Ni segregant at the Al-terminated Ir(111)/α-Al2O3(0001) coincidence interface, site of lowest segregation energy, one solute atom per 0.77 nm², near-coincidence match of 3:1 surface cells, in-plane rotation 30°, misfit accommodated by straining Al2O3 -1.1% and -1.1%; DFT-r2SCAN (remark: an idealized interface, with no sites tried inside the Al2O3); shortest Ni-Ir distance from the solute: 2.65 Å; Bader charge of the Ni solute: 0.46 e; Hirshfeld magnetic moment of the Ni solute: 0.91 μB; Voronoi volume of the Ni solute: 13.7 Å³